{"compound": "ordered Hf0.75Ti0.25ZrO", "space_group": "P3m1", "method": "PBEsol+U", "remark": "doubtful: it includes the strain energy of another functional's geometry", "alloy formation enthalpy from the P3m1 parent compounds HfZrO and TiZrO [meV atom⁻¹]": 0.941}
{"compound": "ordered Hf0.5Ti0.5ZrO", "space_group": "Pm", "method": "RPA@r²SCAN", "alloy formation enthalpy from the P3m1 parent compounds HfZrO and TiZrO [meV atom⁻¹]": 2.370}